Computed values

## Pb5Bi2Se2S6 (P-3m1, no. 164)
r2SCAN+rVV10 results
average volume per atom: 27 Å^3/atom